First-principles data

formula & symmetry & theory & result \\
\hline
C$_2$RhTi$_3$ & P6$_3$/mmc, no. 194 & r²SCAN & r2SCAN resistivity of a square wire of width 8 nm at 300 K, including any spin-orbit correction 26.1 μΩ-cm; electron momentum relaxation time at 300 K (Drude model) 19.3 fs; r2SCAN Ziman electron-phonon resistivity at 77 K, SOC-corrected where applicable 2.43 μΩ-cm; intraband plasma energy at the r2SCAN level 3.82 eV; phonon-limited TCR at 300 K (r2SCAN, including any SOC correction) 0.398 % per K; maximum-to-minimum directional resistivity ratio from r2SCAN with any spin-orbit coupling correction 2.20 \\
Ag$_5$LaSc$_4$ & P4/mmm, no. 123 & r²SCAN & r2SCAN resistivity of a square wire of width 8 nm at 300 K, including any spin-orbit correction 33.9 μΩ-cm; r2SCAN Drude scattering time τ of electrons at 300 K, including any SOC correction 7.0 fs; r2SCAN Ziman electron-phonon resistivity at 77 K, SOC-corrected where applicable 7.83 μΩ-cm; Drude plasma frequency from r2SCAN, SOC-corrected where applicable 4.43 eV; temperature coefficient of the phonon-limited resistivity at 300 K 0.343 % per K; maximum-to-minimum directional resistivity ratio from r2SCAN with any spin-orbit coupling correction 2.69 \\
Ni$_2$Sc$_3$Zn$_3$ & P$\bar{6}$2m, no. 189 & r²SCAN & r2SCAN resistivity of a square wire of width 8 nm at 300 K, including any spin-orbit correction 36.5 μΩ-cm; r2SCAN Drude scattering time τ of electrons at 300 K, including any SOC correction 7.2 fs; r2SCAN Ziman electron-phonon resistivity at 77 K, SOC-corrected where applicable 8.03 μΩ-cm; Drude plasma frequency from r2SCAN, SOC-corrected where applicable 3.76 eV; temperature coefficient of the phonon-limited resistivity at 300 K 0.359 % per K; maximum-to-minimum directional resistivity ratio from r2SCAN with any spin-orbit coupling correction 2.09 \\
α-ZrSi & Pnma & r²SCAN & r2SCAN resistivity of a square wire of width 8 nm at 300 K, including any spin-orbit correction 54.4 μΩ-cm; r2SCAN Drude scattering time τ of electrons at 300 K, including any SOC correction 30.6 fs; r2SCAN Ziman electron-phonon resistivity at 77 K, SOC-corrected where applicable 1.94 μΩ-cm; Drude plasma frequency from r2SCAN, SOC-corrected where applicable 2.85 eV; phonon-limited TCR at 300 K (r2SCAN, including any SOC correction) 0.402 % per K; maximum-to-minimum directional resistivity ratio from r2SCAN with any spin-orbit coupling correction 1.07 \\
V2InC & P63/mmc & r²SCAN & r2SCAN resistivity of a square wire of width 8 nm at 300 K, including any spin-orbit correction 35.6 μΩ-cm; r2SCAN Drude scattering time τ of electrons at 300 K, including any SOC correction 13.6 fs; r2SCAN Ziman electron-phonon resistivity at 77 K, SOC-corrected where applicable 2.23 μΩ-cm; intraband plasma energy at the r2SCAN level 3.68 eV; phonon-limited TCR at 300 K (r2SCAN, including any SOC correction) 0.427 % per K; maximum-to-minimum directional resistivity ratio from r2SCAN with any spin-orbit coupling correction 1.53 \\
Ga$_2$Li$_3$Mg & P6$_3$/mmc, no. 194 & r²SCAN & r2SCAN resistivity of a square wire of width 8 nm at 300 K, including any spin-orbit correction 39.5 μΩ-cm; r2SCAN Drude scattering time τ of electrons at 300 K, including any SOC correction 7.1 fs; Ziman resistivity ρ$_e$-ph at T = 77 K 5.19 μΩ-cm; Drude plasma frequency from r2SCAN, SOC-corrected where applicable 4.79 eV; phonon-limited TCR at 300 K (r2SCAN, including any SOC correction) 0.364 % per K; maximum-to-minimum directional resistivity ratio from r2SCAN with any spin-orbit coupling correction 1.09 \\
N$_5$Zr$_8$ & P$\bar{4}$m2, no. 115 & r²SCAN & r2SCAN resistivity of a square wire of width 8 nm at 300 K, including any spin-orbit correction 50.7 μΩ-cm; r2SCAN Drude scattering time τ of electrons at 300 K, including any SOC correction 8.8 fs; r2SCAN Ziman electron-phonon resistivity at 77 K, SOC-corrected where applicable 5.98 μΩ-cm; Drude plasma frequency from r2SCAN, SOC-corrected where applicable 3.16 eV; phonon-limited TCR at 300 K (r2SCAN, including any SOC correction) 0.421 % per K; maximum-to-minimum directional resistivity ratio from r2SCAN with any spin-orbit coupling correction 1.91 \\
MnP-type rhodium monoarsenide & - & r²SCAN & r2SCAN resistivity of a square wire of width 8 nm at 300 K, including any spin-orbit correction 58.5 μΩ-cm; electron momentum relaxation time at 300 K (Drude model) 8.9 fs; r2SCAN Ziman electron-phonon resistivity at 77 K, SOC-corrected where applicable 9.18 μΩ-cm; intraband plasma energy at the r2SCAN level 3.17 eV; phonon-limited TCR at 300 K (r2SCAN, including any SOC correction) 0.357 % per K; maximum-to-minimum directional resistivity ratio from r2SCAN with any spin-orbit coupling correction 2.34 \\
LaNi$_3$Rh$_2$ & Cmmm, no. 65 & r²SCAN & r2SCAN resistivity of a square wire of width 8 nm at 300 K, including any spin-orbit correction 31.5 μΩ-cm; electron momentum relaxation time at 300 K (Drude model) 10.5 fs; r2SCAN Ziman electron-phonon resistivity at 77 K, SOC-corrected where applicable 4.17 μΩ-cm; intraband plasma energy at the r2SCAN level 4.29 eV; phonon-limited TCR at 300 K (r2SCAN, including any SOC correction) 0.360 % per K; maximum-to-minimum directional resistivity ratio from r2SCAN with any spin-orbit coupling correction 1.12 \\
AlRh$_4$Sc$_3$ & R$\bar{3}$m, no. 166 & r²SCAN & r2SCAN resistivity of a square wire of width 8 nm at 300 K, including any spin-orbit correction 60.9 μΩ-cm; r2SCAN Drude scattering time τ of electrons at 300 K, including any SOC correction 63.8 fs; r2SCAN Ziman electron-phonon resistivity at 77 K, SOC-corrected where applicable 1.65 μΩ-cm; Drude plasma frequency from r2SCAN, SOC-corrected where applicable 2.51 eV; temperature coefficient of the phonon-limited resistivity at 300 K 0.377 % per K; maximum-to-minimum directional resistivity ratio from r2SCAN with any spin-orbit coupling correction 1.19 \\
Rh & Fm-3m & r²SCAN & r2SCAN resistivity of a square wire of width 8 nm at 300 K, including any spin-orbit correction 9.4 μΩ-cm; r2SCAN Drude scattering time τ of electrons at 300 K, including any SOC correction 10.0 fs; r2SCAN Ziman electron-phonon resistivity at 77 K, SOC-corrected where applicable 0.56 μΩ-cm; Drude plasma frequency from r2SCAN, SOC-corrected where applicable 10.32 eV; phonon-limited TCR at 300 K (r2SCAN, including any SOC correction) 0.372 % per K; maximum-to-minimum directional resistivity ratio from r2SCAN with any spin-orbit coupling correction 1.00 \\
Ni$_5$Si$_3$ & P6$_3$/mcm, no. 193 & r²SCAN & r2SCAN resistivity of a square wire of width 8 nm at 300 K, including any spin-orbit correction 34.8 μΩ-cm; electron momentum relaxation time at 300 K (Drude model) 11.8 fs; r2SCAN Ziman electron-phonon resistivity at 77 K, SOC-corrected where applicable 5.06 μΩ-cm; intraband plasma energy at the r2SCAN level 3.65 eV; phonon-limited TCR at 300 K (r2SCAN, including any SOC correction) 0.366 % per K; maximum-to-minimum directional resistivity ratio from r2SCAN with any spin-orbit coupling correction 1.84 \\